Computed values

- CH₃C(CH₃)NCH adsorbed on the Ni/Si-terminated NiSi(111) surface: RPBE//rev-vdW-DF2 (remark: the same calculation in rev-vdW-DF2 missed its lab check) formation energy referenced to gas-phase CH₄, NH₃ and H₂ 4.40 eV
- EtCp adsorbed on Rh(111): RPBE//rev-vdW-DF2 (remark: the same calculation in rev-vdW-DF2 missed its lab check) ΔE_form (ref. CH₄(g) and H₂(g)) 7.28 eV
- c-C(CHCH₂)CHCHCHCH on IrAl(110) with mixed Al/Ir termination: optB88-vdW//rev-vdW-DF2 (remark: the same calculation in rev-vdW-DF2 missed its lab check) ΔE_form (ref. CH₄(g) and H₂(g)) 6.27 eV
- additional H2O unit in noncrystalline InGaZnO₄ (present as the molecule or as two hydroxyl species), at a site beside a void where it rests at charge 0 as two hydroxyls, with O bonded to Zn at 2.09 Å, In at 2.16 Å, In at 2.56 Å, and O bonded to In at 2.16 Å, In at 2.18 Å, Fermi level at the conduction band minimum, against water vapour: HSE06 hybrid DFT (remark: a learned potential made the glass; not checked against measurements, and a related check on crystals missed; without dispersion; one site in one model) energy of formation for charge state 0 -0.66 eV
- Si-terminated IrSi(011) slab (axes b < a < c) carrying adsorbed Ir(CH₂CCH₂): r2SCAN+rVV10//rev-vdW-DF2 (remark: the same calculation in rev-vdW-DF2 missed its lab check) energy of formation from Ir(s), CH₄(g) and H₂(g) 3.68 eV
- F-for-O substitution in amorphous Ga-Zn oxide with 1 Ga to every 5 Zn, O site with original O–Zn bond lengths of 1.93, 1.95, 1.95 and 2.02 Å, EF at the CBM, referenced to ½F₂ and ½O₂: HSE06 (relaxed in HSE06) (remark: a learned potential made the glass; not checked against measurements; one site in one model) energy of formation for charge state +1 -0.02 eV
- SiF₃ adsorbed on the (131) surface of C54-phase TiSi₂ with mixed Si/Ti termination (lattice parameters a < b < c): r2SCAN+rVV10//rev-vdW-DF2 (remark: the same calculation in rev-vdW-DF2 missed its lab check) formation energy referenced to gas-phase HF, SiH₄ and H₂ -5.55 eV
- AlBrI on Al-terminated Al₃Ti(110): optB88-vdW//rev-vdW-DF2 (remark: the same calculation in rev-vdW-DF2 missed its lab check) formation energy (reference phases: Al(s), HBr(g), HI(g), H₂(g)) -3.74 eV
- SiBr adsorbed on Si-terminated tetragonal WSi2(112): optB88-vdW//rev-vdW-DF2 (remark: the same calculation in rev-vdW-DF2 missed its lab check) formation energy referenced to gas-phase SiH₄, HBr and H₂ -1.15 eV
- CHC(CF₃)O/Ir(111): RPBE//rev-vdW-DF2 (remark: the same calculation in rev-vdW-DF2 missed its lab check) energy of formation from CH₄(g), H₂O(g), HF(g) and H₂(g) 6.18 eV
- SiF adsorbed on the Si/Ti-terminated Ti₅Si₃(0001) surface: RPBE//rev-vdW-DF2 (remark: the same calculation in rev-vdW-DF2 missed its lab check; its magnetic state may differ from rev-vdW-DF2's; the program warned about an electronic state) formation energy referenced to gas-phase HF, SiH₄ and H₂ -1.31 eV
- CH₂OH adsorbed on the (110) face of molybdenum already covered with 2.3 cyclopentadienyl ligands per square nanometer, surface cell area 1.75 nm²: optB88-vdW//rev-vdW-DF2 (remark: the same calculation in rev-vdW-DF2 missed its lab check on clean surfaces) formation energy referenced to gas-phase CH₄, H₂O and H₂ 0.60 eV
- H interstitial near the amorphous SiO₂/amorphous InGaZnO₄ interface, 1.9 Å into the amorphous InGaZnO4 from interface 2, bonded to 1 O at charge +1, bonded to 1 O at charge -1, Fermi level at the VBM of amorphous InGaZnO4, against H2 molecules: HSE06 hybrid DFT (remark: one site in one model; the H stays a proton, with its electrons on the stack's own atoms; not checked against measurements) formation energy for a defect charge of 0 1.31 eV, formation energy for a defect charge of -1 3.46 eV
- Ti(C₂H₅)I₃ adsorbed on Al-terminated γ-TiAl(110): r2SCAN+rVV10//rev-vdW-DF2 (remark: the same calculation in rev-vdW-DF2 missed its lab check; the slab's lower magnetic state isn't used) formation energy (reference phases: Ti(s), CH₄(g), HI(g), H₂(g)) -4.61 eV
- NH₂ adsorbed on the Al/Ni-terminated NiAl(110) surface: rev-vdW-DF2 (remark: this method missed its lab check) ΔE_form (ref. NH₃(g) and H₂(g)) -0.45 eV
- SiN(C(CH₃)(NCH₃))(CH₃) on a (0001)-oriented Ru surface: r2SCAN+rVV10//rev-vdW-DF2 (remark: the same calculation in rev-vdW-DF2 missed its lab check) energy of formation from CH₄(g), NH₃(g), SiH₄(g) and H₂(g) 1.79 eV